| Formula | Symmetry | Case | Theory | Remark | Result |
|---|---|---|---|---|---|
| (001)-oriented HfTa4C5 surface | I4/mmm, tetragonal | film thickness 11.2 Å | GAM | doubtful: it includes the strain energy of another functional's geometry | E_surf 1.30 J m-2 |
| MgSc2Hf | P4/mmm, tetragonal | - | SevenNet-0 (machine-learned potential) | - | average volume per atom 23.5 Å^3/atom |